tetragonal MgCaTe$_2$ (space group P4/mmm, no. 123) was studied in HISS, where its single-crystal elastic constant C13 equals 21.04 GPa, its single-crystal elastic constant C33 equals 91.52 GPa, its single-crystal elastic constant C44 equals 24.35 GPa, its Hill-averaged Poisson ratio equals 0.235, its isotropic aggregate V$_P$ equals 4.290 km s⁻¹ and its transverse acoustic velocity v$_T$ in polycrystalline form equals 2.524 km s⁻¹.
Within PET-OMat-S (machine-learned potential), tetragonal InB$_3$P$_2$Sb$_2$ (space group P$\bar{4}$m2, no. 115) is found to have a G$_H$ of 61.76 GPa, a Young's modulus (Voigt–Reuss–Hill average) of 151.2 GPa, a single-crystal elastic constant C11 of 175.7 GPa, a single-crystal elastic constant C12 of 28.77 GPa, a single-crystal elastic constant C13 of 61.19 GPa and a single-crystal elastic constant C33 of 172.1 GPa.